formula & space group & theory & result \\
\hline
MgBePb$_{2}$P$_{4}$ & I-4, No. 82 & hybrid DFT (HSE06) & E$_{form}$ -0.10 eV/atom \\
TiPtSe$_{4}$ & P2/m, No. 10 & rev-vdW-DF2 & N(E) within ~0.2 eV of E$_{F}$ 0.337 states/eV per atom \\